DFT results

Q: What does r²SCAN give for AgAl2Co4Cu (space group Cmmm)?
A: The lattice constant a is 5.271 Å, the lattice constant c is 5.328 Å, the density is 7.585 g/cm³, the mean distance to the nearest neighbour is 2.559 Å, the shortest distance from Al to its first shell of neighbours is 2.560 Å and the longest distance from Al to its first shell of neighbours is 2.664 Å.

Q: What does r2SCAN+D3(BJ) give for AlAuS2 (space group R-3m)?
A: The lattice constant a is 3.508 Å, the lattice constant c is 21.38 Å, the density is 6.301 g/cm³, the mean distance to the nearest neighbour is 2.317 Å and the shortest distance from Au to another atom is 2.292 Å.

Task: estimate the r²SCAN result for MgPtSc (space group Cmcm) (-3% (001) biaxial strain).
Answer: lattice constant a 4.197 Å, lattice constant b 8.974 Å, lattice constant c 5.777 Å, density 8.069 g/cm³, mean distance to the nearest neighbour 2.711 Å and shortest distance from Pt to its first shell of neighbours 2.696 Å

Q: What does HSE give for Au2CsO4Rb (space group Amm2) (external pressure of 3 GPa)?
A: The lattice constant a is 5.986 Å, the lattice constant b is 4.358 Å, the lattice constant c is 12.69 Å, the density is 6.785 g/cm³, the mean distance to the nearest neighbour is 2.201 Å and the shortest distance from Cs to its first shell of neighbours is 2.845 Å.

Task: estimate the HSE result for Ba2La4O7S (space group R3m) (+1.5% (0001) biaxial strain).
Answer: lattice constant a 7.661 Å, lattice constant c 18.11 Å, density 5.272 g/cm³, mean distance to the nearest neighbour 2.485 Å, shortest distance from La to its first shell of neighbours 2.422 Å and longest distance from La to its first shell of neighbours 2.570 Å

Q: What does r²SCAN give for Ba2Bi2O2Se3 (space group C2/m)?
A: The lattice constant a is 14.04 Å, the lattice constant b is 4.202 Å, the lattice constant c is 9.917 Å, the density is 6.583 g/cm³, the mean distance to the nearest neighbour is 2.488 Å and the β of the conventional cell is 124.0 °.

Task: estimate the r²SCAN result for In2ZnSnN4 (space group Pm).
Answer: lattice constant a 5.610 Å, lattice constant b 3.463 Å, lattice constant c 6.009 Å, density 6.682 g/cm³, mean distance to the nearest neighbour 2.070 Å and β of the conventional cell 90.08 °

Q: What does r2SCAN+rVV10 give for I4In2Sr (space group C2/m) (-0.8% (010) biaxial strain)?
A: The lattice constant a is 15.12 Å, the lattice constant b is 4.769 Å, the lattice constant c is 10.27 Å, the density is 4.729 g/cm³, the mean distance to the nearest neighbour is 3.228 Å and the shortest distance from I to its first shell of neighbours is 3.221 Å.

Task: estimate the r²SCAN result for CdMg2Te4Zn (space group P-4m2).
Answer: lattice constant a 4.521 Å, lattice constant c 12.85 Å, density 4.660 g/cm³, mean distance to the nearest neighbour 2.754 Å, shortest distance from Cd to its first shell of neighbours 2.828 Å and longest distance from Cd to its first shell of neighbours 2.828 Å

Task: estimate the r²SCAN result for LuSnO2 (space group C2/m).
Answer: lattice constant a 5.820 Å, lattice constant b 3.358 Å, lattice constant c 7.051 Å, density 8.165 g/cm³, mean distance to the nearest neighbour 2.243 Å and mean distance from Lu to its 6 nearest neighbours 2.225 Å

Task: estimate the r²SCAN result for CN2Nb3 (space group P-62m).
Answer: lattice constant a 5.174 Å, lattice constant c 2.860 Å, density 7.983 g/cm³ and mean distance to the nearest neighbour 2.240 Å

Q: What does r²SCAN give for In3S2Se2 (space group C2/m) (-4.5% (001) biaxial strain)?
A: The lattice constant a is 12.33 Å, the lattice constant b is 3.711 Å, the lattice constant c is 7.021 Å, the density is 5.918 g/cm³, the mean distance to the nearest neighbour is 2.654 Å and the shortest distance from In to its first shell of neighbours is 2.642 Å.